First-principles data

| Crystal | Space group | System | Functional | Remark | Result |
|---|---|---|---|---|---|
| InGaZnO₄ with an amorphous structure | - | In atom (with a share of the trapped electrons; neighbours O at 2.08, 2.19, 2.27 and 2.47 Å; nearest metal In at 2.82 Å; 1.87 Å from the defect) at an O vacancy (charge 0; the missing O was bonded to 3 In and 1 Ga; nearest metals In at 1.9 Å, In at 2.0 Å, In at 2.5 Å, Ga at 2.5 Å and Ga at 2.9 Å) | LAK ΔSCF on r2SCAN geometries | not checked against measurements; a learned potential made the glass | ΔE_B(In 3d) with respect to the pristine-film In average -0.48 eV |
| bixbyite In2O3 | Ia-3 | Cl on O's site, charge +1, atom: In with 5 O at 2.07 to 2.20 Å and 1 Cl at 2.49 Å, 2.5 Å from the defect | r2SCAN ΔSCF | such values missed their lab check, which had only other elements | In 3d core-level shift relative to the same site in the perfect crystal 0.71 eV; In 3d binding energy minus its site-averaged value in the defect-free lattice 0.67 eV; In 3d initial-state CLS vs. the equivalent site in defect-free bulk 0.78 eV; core-hole screening component of the indium 3d XPS chemical shift vs. the same crystallographic site in the defect-free crystal -0.07 eV |